DFT results

According to r²SCAN+rVV10 with HSE06 band edges, W on Hf's site in 1T-HfS2 (space group P-3m1) has a number of unpaired electrons in the +2 charge state of 0.00, a number of unpaired electrons in the +1 charge state of 1, a number of unpaired electrons in the 0 charge state of 2 and a number of unpaired electrons in the -1 charge state of 3.

According to r²SCAN with HSE06 band edges, La on Sr's site in SrAl2S4 (space group Fddd) (site 8a at 0.12 0.12 0.12) (remark: further charges may be stable) has a number of unpaired electrons in the +1 charge state of 0.00 and a number of unpaired electrons in the 0 charge state of 1.

At the r²SCAN+rVV10 with HSE06 band edges level, nitrogen substituting for selenium (N_Se) in barium diselenide (BaSe2) (space group C2/c, monoclinic) shows a number of unpaired electrons in the +1 charge state of 2, a number of unpaired electrons in the 0 charge state of 1 and a number of unpaired electrons in the -1 charge state of 0.00.

At the r²SCAN with HSE06 band edges level, a nitrogen interstitial (N_i) in ordered In0.125Al0.875N (space group Cm, monoclinic) shows a number of unpaired electrons in the +2 charge state of 1, a number of unpaired electrons in the 0 charge state of 1 and a number of unpaired electrons in the -1 charge state of 0.00.

At the r²SCAN with HSE06 band edges level, Al on Zn's site in Ca5ZnO6 (space group C2/m) shows a number of unpaired electrons in the +1 charge state of 0.00, a number of unpaired electrons in the 0 charge state of 1 and a number of unpaired electrons in the -1 charge state of 0.00.

According to r²SCAN with HSE06 band edges, a calcium vacancy defect (Vac_Ca) in CaSc2TiO6 (space group R3, rhombohedral) (remark: further charges may be stable) has a number of unpaired electrons in the +4 charge state of 0.00, a number of unpaired electrons in the +3 charge state of 1, a number of unpaired electrons in the +2 charge state of 0.00, a number of unpaired electrons in the -1 charge state of 1 and a number of unpaired electrons in the -2 charge state of 0.00.

At the r²SCAN with HSE06 band edges level, Cr on Mg's site in Mg2Mo3O8 (space group P63mc) (site 2b at 1/3 2/3 0) (remark: further charges may be stable) shows a number of unpaired electrons in the +3 charge state of 3, a number of unpaired electrons in the +2 charge state of 2, a number of unpaired electrons in the +1 charge state of 3 and a number of unpaired electrons in the 0 charge state of 4.

At the r²SCAN with HSE06 band edges level, a selenium antisite on the oxygen site (Se_O) in La2SiO4Se (space group Pbcm, orthorhombic) (site multiplicity 8, Wyckoff letter e, coordinates 0.45 0.23 0.62) (remark: further charges may be stable) shows a number of unpaired electrons in the +2 charge state of 0.00, a number of unpaired electrons in the +1 charge state of 1, a number of unpaired electrons in the 0 charge state of 0.00, a number of unpaired electrons in the -1 charge state of 1 and a number of unpaired electrons in the -2 charge state of 0.00.